Simulation summary

Q: What does r²SCAN give for trigonal GaSi₅ (space group P3̄m1, #164)?
A: The cell volume per atom is 20.1 Å³ per atom.